Crystal	Case	Method	Remark	Equivalent sphere diameter below which it is more stable than the monoclinic (P21/c) phase (at that phase's density) [nm]
Wulff-shaped particle of cubic (Fm-3m) HfO2	bare, from bulk and surface energies alone	r2SCAN+rVV10	this method missed its lab check; rests on films that keep their phase only while their symmetry is held	2.1